Simulation summary

formula  symmetry  case  theory  remark  shortest interatomic distance involving Nb [Å]
Na₂TaNbO₆  Pmm2  at a pressure of 12 GPa  r2SCAN  doubtful  1.846
Nb2O5  P2/m  -  PBEsol  -  1.900